First-principles data

Cd₅MgS₅Se (P3m1) / DFT-LDA / computed band-gap energy: 0.7 eV
CoMo₅W₂ (Pmmm) / hybrid DFT (HSE06) / computed band-gap energy: 0.0 eV
Sr2SnGeO6 (C2/m), on the lattice of Sr2SnRuO6 / optB88-vdW / computed band-gap energy: 0.8 eV
FeRe₇ (Fm3̄m) / hybrid DFT (HSE06) / computed band-gap energy: 0.0 eV